Simulation summary

## PbMgSn3Se2Te3 in Amm2
HSE06 hybrid DFT results
computed band-gap energy: 0.6 eV

## CrGaB2O6 in R-3, spins up-up-down
DFT (PBEsol) results
average nearest-neighbor distance: 1.504 Å

## Rh2CrTe4 in C2/m
r2SCAN meta-GGA results
total magnetic moment per atom: 0.6 μB/atom

## Be2Si2P3As in P1, P1 order with 58% unlike pairs
r2SCAN+rVV10 results
conduction-band effective mass: 0.30 m_0

## Al2Ga2NP3 in P3m1
r2SCAN meta-GGA results
conduction-band effective mass: 0.19 m_0

## Fe5Zn4Si in P4/mmm
HSE06 hybrid DFT results
total magnetic moment per atom: 1.3 μB/atom

## InGa6As7 in R3m
PET-OMat-S (machine-learned potential) results
modulus of rigidity (Hill average): 34.44 GPa
E_Hill: 85.86 GPa
elastic stiffness c11: 106.6 GPa
elastic stiffness c12: 33.25 GPa
elastic stiffness c13: 27.40 GPa
elastic stiffness c33: 118.8 GPa

## hexagonal C40 titanium disilicide, +1% uniaxial strain along [1-100]
r2SCAN meta-GGA results
mean transverse normal strain: -0.113 %